DFT results

* Mn at the Σ11 (332)[1$\bar{1}$0] STGB in fcc Cu, on Cu sites, solute coverage 3.34 atoms/nm²: r2SCAN + Landauer transport (remark: this method missed its lab check on pure metals' clean boundaries; the functionals differ widely on the added resistance; what a magnetic solute adds depends strongly on the functional; may not be converged) change in specific resistance relative to the clean grain boundary 0.054 fΩ m², AR 0.237 fΩ m², R̄ 21.0 %, Landauer conductance per unit area 0.8867 ×10¹⁵ S/m²
* L12 Ir$_3$Ta: PBEsol + Boltzmann transport with electron-phonon scattering (remark: the same calculation in r2SCAN missed its lab check on Hall coefficients for a constant mean free path) ordinary Hall coefficient R$_0$ in the weak-field limit at 295 K (negative for electron-like carriers) 4.22 ×10⁻¹⁰ m³/C, phonon-limited Hall mobility μ$_H$ at 295 K 54 cm² V⁻¹ s⁻¹
* anatase TiO$_2$:Ca,Ta (1 Ca and 2 Ta at Ti sites, 16-formula-unit cell), stress-free P1 structure, lowest-energy arrangement identified, parent anatase axes, a ≤ b: DFT-LDA (remark: not checked against measurements; includes local shifts around the defects) average polar shift of Ti in the a direction 0.004 angstrom, mean Ti polar displacement ⟨u$_b$⟩ 0.004 angstrom, polar displacement parallel to c averaged over titanium sites 0.005 angstrom
* (2,4-dimethylpentadienyl)(ethylcyclopentadienyl)ruthenium adsorbed on Ru(0001), with a quarter layer of O in hcp hollows (2×2), molecularly adsorbed at 0.99 per nm²: rev-vdW-DF2 min. d(C–Ru), adsorbate C to surface Ru 2.34 angstrom
* F_O in amorphous In-Zn oxide (In:Zn = 5:1), n-type limit (E$_F$ at the CBM), chemical potentials set by ½F$_2$ and ½O$_2$, original first shell of the O site: Zn at 2.07 Å, In at 2.16, 2.19 and 2.33 Å: DD-PBE0 (remark: a learned potential made the glass; not checked against measurements; one site in one model; includes a lasting rearrangement of the glass) energy required to form the defect in charge state -1 0.64 eV
* CH$_3$NC(ads) → CH$_2$NC(ads) + H(ads) on the Co(0001) surface: RPBE//rev-vdW-DF2 forward activation barrier from the adsorbed reactant 1.45 eV
* AlMe2Cl adsorbed on bare MgO(100), coverage 0.71 per nm², intact: RPA+rSE@PBEsol//r2SCAN+rVV10 (remark: not checked against measurements; counts from the monomer, though the vapour can be largely dimers) electronic adsorption energy ΔE$_{ads}$, exothermic negative -2.13 eV
* ligand exchange [Ni(H$_2$O)$_6$]²⁺ + C$_5$H$_7$O$_2$⁻ ⇄ [Ni(C$_5$H$_7$O$_2$)(H$_2$O)$_4$]⁺ + 2 H$_2$O in aqueous medium, ligand, in any protonation state: acetylacetonate: ωB97M-V/C-PCM//B3LYP-D4 with no outer waters (remark: the same calculation in ωB97M-V/SMD missed its lab check) binding constant expressed as log10 K at 25 °C 21.5
* low-k organosilicate glass (SiCOH) with a 2:3 CH3:Si ratio (Si$_{27}$C$_{18}$O$_{45}$H$_{54}$ supercell), reaction Si-O + CH3OH → Si-OCH3 + H-O of one molecule with one Si-O bond, lowest among the bonds of this kind examined: rev-vdW-DF2 on r2SCAN+rVV10 geometries (remark: barely checked against measurements; the glass is a bond-switching model; probably about 0.2 eV too low, to judge by coupled cluster on molecules) ΔE‡ (relative to the separated gas molecule and glass) 0.70 eV
* 3C-carborundum, Cr at the C position, +1 charge state with 3 unpaired spins, chromium displaced to an interstitial-like position next to its vacated site, excluding scattering by free carriers: PBEsol (partly with r2SCAN force constants) + T-matrix and Boltzmann transport (remark: the same calculation in r2SCAN missed its lab check on dopants that give free carriers; the defect's scattering is probably a little low; leaves out scattering by the defect's spin or reorientation; may not be converged in the phonon mesh; rough, as it's largely extrapolated to long waves) lattice thermal conductivity (LTC) with 1 × 10^21 defects/cm^3 at T = 300 K 44.1 W/(m·K)
* amorphous InGaZnO$_4$ generated with a cooling rate of 270 K/ps, Zn atom (neighbours O at 1.92, 1.96, 2.00 and 2.33 Å; nearest metal Zn at 2.93 Å; 1.73 Å from the defect) at an O vacancy (charge +1; the missing O was bonded to 1 In and 2 Zn; nearest metals Zn at 1.7 Å, In at 1.9 Å, Zn at 2.3 Å, In at 3.3 Å and Zn at 3.3 Å): LAK on r2SCAN geometries (remark: not checked against measurements; a learned potential made the glass; it may ionize in a larger cell; the isotropic part lacks core polarization; this form is never the stable one in HSE06) isotropic value of the ⁶⁷Zn hyperfine A tensor 44.8 MHz, smallest-magnitude ⁶⁷Zn A-tensor principal component 39.0 MHz, principal value of A(⁶⁷Zn) with the second-largest magnitude 41.6 MHz, zinc-67 principal hyperfine parameter A of largest magnitude 53.9 MHz
* gas-phase ligand exchange between AlF$_3$ and TiCl$_4$ to form AlClF$_2$ and TiCl$_3$F: collision-limit rate theory on r2SCAN-D4//ωB97X-D3(BJ) (remark: not checked against measurements; no saddle was found, and the real rate may be far lower) log10 of an upper limit on the rate constant (cm³ molecule⁻¹ s⁻¹) at 100 °C in the high-pressure limit -9.5, log10 of an upper limit on the rate constant (cm³ molecule⁻¹ s⁻¹) at 200 °C in the high-pressure limit -9.5, log10 of an upper limit on the rate constant (cm³ molecule⁻¹ s⁻¹) at 300 °C in the high-pressure limit -9.5, log10 of an upper limit on the rate constant (cm³ molecule⁻¹ s⁻¹) at 400 °C in the high-pressure limit -9.4
* rutile TiO2 with 2 Al for Ti and 1 O vacancy in 16 formula units, lowest arrangement found, (001) film at +1% biaxial strain, space group Cm, the ideal rutile cell's axes a ≤ b: GGA-PBEsol (remark: not checked against measurements; the rutile cell can't hold a distortion that may lower it; functionals disagree on whether it's polar; undoped rutile TiO2 comes out much too soft; includes local shifts around the defects) average polar shift of Ti in the a direction 0.037 angstrom, mean Ti polar displacement ⟨u$_b$⟩ 0.037 angstrom, polar displacement parallel to c averaged over titanium sites 0.047 angstrom
* N vacancy near the interface of a SiO$_2$ layer on top of Si$_3$N$_4$, 3.6 Å from interface 2 in a-Si$_3$N$_4$, coordinated by 3 Si: HSE (remark: one site in one model; this method missed its lab check) isotropic Si-29 hyperfine coupling constant of the atom with the largest spin density, charge state -2 -120.5 MHz
* gas-phase reaction AlMe2(NH2) → AlMe(NH2) + Me: r2SCAN-D4//PBE0-D3(BJ) (remark: not checked against measurements) ΔH$_{diss}$(298 K) of the bond 323.8 kJ/mol
* amorphous indium gallium zinc oxide with an atomic ratio of In:Ga:Zn = 2:1:1, In atom (bonded to 5 O; 3.10 Å from the defect) at interstitial H (charge -1; as H on metal; nearest metals Ga at 1.8 Å, In at 2.0 Å, Zn at 2.5 Å, In at 3.1 Å and Ga at 3.2 Å): r²SCAN (remark: not checked against measurements; a learned potential made the glass; usually not the lowest form at this charge; without the cell's charged background, about 0.2 eV higher per unit of positive charge; with the core hole its sign may differ) In 1s binding energy shift without final-state effects, relative to the In average in the defect-free film -0.37 eV, initial-state In 1s core-level binding energy shift relative to the same atom in the defect-free structure -0.06 eV